At the HSE06 (partly with r2SCAN force constants) + T-matrix and Boltzmann transport level, substitutional zinc on the silicon site in 4H-SiC (4H structure, hexagonal Si lattice site, charge-neutral, spin moment 2 μ_B per defect, 1×10²⁰ defects per cm³) (remark: the same calculation in r2SCAN missed its lab check; leaves out scattering by the defect's spin or reorientation; rough, as its electronic state depends on the k-points) shows a mean phonon-defect scattering rate (2 THz) of 0.76 ns⁻¹, a mean phonon-defect scattering rate (3 THz) of 6.8 ns⁻¹, a mean phonon-defect scattering rate (4 THz) of 110 ns⁻¹, a mean phonon-defect scattering rate (6 THz) of 120 ns⁻¹, a mean phonon-defect scattering rate (8 THz) of 100 ns⁻¹ and a mean phonon-defect scattering rate (12 THz) of 140 ns⁻¹.
According to HSE06 (partly with r2SCAN force constants) + T-matrix and Boltzmann transport, interstitial F in zinc-blende InP in F-43m (charge -1, no free-carrier scattering, 1e20 defects/cm³) (remark: the same calculation in r2SCAN missed its lab check on dopants that give free carriers; the defect's scattering is probably a little low) has a mean phonon-defect scattering rate (0.5 THz) of 0.029 ns⁻¹, a mean phonon-defect scattering rate (1 THz) of 0.69 ns⁻¹, a mean phonon-defect scattering rate (1.5 THz) of 6.7 ns⁻¹, a mean phonon-defect scattering rate (2 THz) of 32 ns⁻¹ and a mean phonon-defect scattering rate (3 THz) of 26 ns⁻¹.
According to r2SCAN + T-matrix and Boltzmann transport, P on Ga's site in beta-Ga2O3 in C2/m (tetrahedral Ga site, charge +2, no free-carrier scattering, 1e20 defects/cm³) (remark: this method missed its lab check on dopants that give free carriers; the defect's scattering is probably a little low) has a mean phonon-defect scattering rate (1.5 THz) of 2.9 ns⁻¹, a mean phonon-defect scattering rate (2 THz) of 13 ns⁻¹, a mean phonon-defect scattering rate (3 THz) of 69 ns⁻¹, a mean phonon-defect scattering rate (4 THz) of 95 ns⁻¹ and a mean phonon-defect scattering rate (6 THz) of 100 ns⁻¹.
At the PBEsol (partly with r2SCAN force constants) + T-matrix and Boltzmann transport level, substitutional scandium on the silicon site in beta-Si3N4 (defects of charge -1 at 1 × 10²⁰ cm⁻³, no scattering by free electrons or holes) (remark: the same calculation in r2SCAN missed its lab check on dopants that give free carriers; the defect's scattering is probably a little low; this method makes the pure crystal's conductivity far too high) shows a mean phonon-defect scattering rate (2 THz) of 2.4 ns⁻¹, a mean phonon-defect scattering rate (3 THz) of 30 ns⁻¹, a mean phonon-defect scattering rate (4 THz) of 110 ns⁻¹, a mean phonon-defect scattering rate (6 THz) of 200 ns⁻¹, a mean phonon-defect scattering rate (8 THz) of 170 ns⁻¹ and a mean phonon-defect scattering rate (12 THz) of 110 ns⁻¹.
According to PBEsol (partly with r2SCAN force constants) + T-matrix and Boltzmann transport, substitutional carbon on the zinc site in ZnO (q = +2, C relaxed off-site, no electron–phonon scattering, defect density 1e20 cm⁻³) (remark: the same calculation in r2SCAN missed its lab check on dopants that give free carriers; the defect's scattering is probably a little low; rough, as an atom is too loosely held to be harmonic) has a mean phonon-defect scattering rate (1.5 THz) of 170 ns⁻¹, a mean phonon-defect scattering rate (2 THz) of 100 ns⁻¹, a mean phonon-defect scattering rate (3 THz) of 110 ns⁻¹ and a mean phonon-defect scattering rate (4 THz) of 110 ns⁻¹.
At the r2SCAN + T-matrix and Boltzmann transport level, interstitial iron in diamond (C) (q = -1, S = 1/2, n_def = 1 × 10²⁰ cm⁻³, no scattering by free electrons or holes) (remark: this method missed its lab check on dopants that give free carriers; leaves out scattering by the defect's spin or reorientation; rough, as its spin state depends on the k-points) shows a mean phonon-defect scattering rate (4 THz) of 750 ns⁻¹, a mean phonon-defect scattering rate (6 THz) of 52 ns⁻¹, a mean phonon-defect scattering rate (8 THz) of 140 ns⁻¹, a mean phonon-defect scattering rate (12 THz) of 350 ns⁻¹, a mean phonon-defect scattering rate (16 THz) of 250 ns⁻¹ and a mean phonon-defect scattering rate (24 THz) of 210 ns⁻¹.
At the PBEsol (partly with r2SCAN force constants) + T-matrix and Boltzmann transport level, interstitial sodium in AlN (defects of charge +1 at 1 × 10²⁰ cm⁻³, no scattering by free electrons or holes) (remark: the same calculation in r2SCAN missed its lab check on dopants that give free carriers; the defect's scattering is probably a little low) shows a mean phonon-defect scattering rate (2 THz) of 0.30 ns⁻¹, a mean phonon-defect scattering rate (3 THz) of 1.6 ns⁻¹, a mean phonon-defect scattering rate (4 THz) of 5.3 ns⁻¹, a mean phonon-defect scattering rate (6 THz) of 52 ns⁻¹, a mean phonon-defect scattering rate (8 THz) of 120 ns⁻¹ and a mean phonon-defect scattering rate (12 THz) of 160 ns⁻¹.
At the r2SCAN + T-matrix and Boltzmann transport level, interstitial hydrogen in Si (defects of charge +1 at 1 × 10²⁰ cm⁻³, no scattering by free electrons or holes) (remark: this method missed its lab check on dopants that give free carriers; rough, as an atom is too loosely held to be harmonic) shows a mean phonon-defect scattering rate (1 THz) of 0.0072 ns⁻¹, a mean phonon-defect scattering rate (1.5 THz) of 0.042 ns⁻¹, a mean phonon-defect scattering rate (2 THz) of 0.24 ns⁻¹, a mean phonon-defect scattering rate (3 THz) of 130 ns⁻¹, a mean phonon-defect scattering rate (4 THz) of 74 ns⁻¹ and a mean phonon-defect scattering rate (6 THz) of 23 ns⁻¹.